PBEsol gives In2TaNbO8 (P2) a bulk modulus of 178 GPa.
PBEsol predicts that intermetallic Ta$_{2}$CrMn$_{3}$ (R$\bar{3}$m, No. 166) has a bulk modulus of 249 GPa.
PET-OMAD-S+D3(BJ) (machine-learned potential) gives Ir8Te9S3 (P1) a bulk modulus of 155 GPa.
PET-OMat-S (machine-learned potential) predicts that the strontium yttrium selenide SrY$_{4}$Se$_{5}$ (C2/m, No. 12) has a bulk modulus of 64 GPa.
HSE06 predicts that the titanium molybdenum phosphide Ti$_{2}$MoP$_{2}$ (P4/mbm, No. 127) has a bulk modulus of 196 GPa.
PBEsol predicts that Sc2Pd2Pb (P4/mbm) has a bulk modulus of 106 GPa.
SevenNet-0 (machine-learned potential) predicts that Rh3Co3Ru2 (P2/m) has a bulk modulus of 244 GPa.
optB88-vdW predicts that NaTaOCl$_{4}$ (C2/m, No. 12) has a bulk modulus of 34 GPa.
r²SCAN predicts that Ca2ScMoO6 (C2/m) has a bulk modulus of 166 GPa.
MACE-MPA-0 (machine-learned potential) gives intermetallic MgCdSc$_{3}$Ag (I4/mmm, No. 139) a bulk modulus of 59 GPa.
PBEsol gives intermetallic SrY$_{2}$Ni$_{4}$Ga$_{2}$ (C2/m, No. 12) a bulk modulus of 91 GPa.
HSE06 predicts that intermetallic Zr$_{2}$Nb$_{3}$Fe (R$\bar{3}$m, No. 166) has a bulk modulus of 161 GPa.
PET-OMat-S (machine-learned potential) predicts that intermetallic CoPt$_{4}$ (I4/m, No. 87) has a bulk modulus of 217 GPa.
PBEsol gives intermetallic MgZrNi$_{2}$ (Amm2, No. 38) a bulk modulus of 110 GPa.
PBEsol gives LaY3Ag2 (P4/mmm) a bulk modulus of 50 GPa.
MACE-MPA-0 (machine-learned potential) predicts that La5Y3Bi4As2Te2 (Cm) has a bulk modulus of 52 GPa.
PET-MAD-S 1.6 (machine-learned potential) predicts that BaPd2Au4 (I4/mmm) has a bulk modulus of 100 GPa.
PBEsol predicts that NiIr2Si2 (C2/m) has a bulk modulus of 232 GPa.
PBEsol gives CdInAsS (R3m, No. 160) a bulk modulus of 57 GPa.
PBEsol gives Cd$_{2}$ZnSeTe$_{2}$ (Cmc2$_{1}$, No. 36) a bulk modulus of 48 GPa.
PET-OMat-S+D3(BJ) (machine-learned potential) predicts that the potassium silver gold sulfide K$_{2}$AgAuS$_{2}$ (C2/m, No. 12) has a bulk modulus of 22 GPa.
PBEsol predicts that intermetallic V$_{2}$MoFe (Fm$\bar{3}$m, No. 225) has a bulk modulus of 249 GPa.
PBEsol gives intermetallic Ni$_{7}$PtAl$_{4}$ (Pm, No. 6) a bulk modulus of 195 GPa.
PBEsol predicts that intermetallic HfPt$_{2}$Au (P4/mmm, No. 123) has a bulk modulus of 216 GPa.
PBEsol gives the lanthanum nickel oxide La$_{2}$Ni$_{2}$O$_{5}$ (P4$_{2}$/m, No. 84) a bulk modulus of 147 GPa.
MACE-MPA-0 (machine-learned potential) gives intermetallic Ag$_{4}$ZnIn$_{2}$ (C2/m, No. 12) a bulk modulus of 59 GPa.
r²SCAN predicts that Ba4TeI4 (C2/m) has a bulk modulus of 15 GPa.
PET-OMat-S (machine-learned potential) gives Ti5Zn4Al (P4/mmm) a bulk modulus of 104 GPa.
PET-MAD-S 1.6 (machine-learned potential) gives intermetallic Hf$_{5}$TaRu$_{6}$ (Immm, No. 71) a bulk modulus of 155 GPa.
PBEsol gives Zr2IrPtSi2 (Pmn21) a bulk modulus of 210 GPa.
PET-MAD-S 1.6 (machine-learned potential) gives the mercury zinc telluride HgZn$_{2}$Te$_{3}$ (I$\bar{4}$m2, No. 119) a bulk modulus of 45 GPa.
PET-OMat-S (machine-learned potential) predicts that intermetallic TiCoNiZn (I$\bar{4}$m2, No. 119) has a bulk modulus of 167 GPa.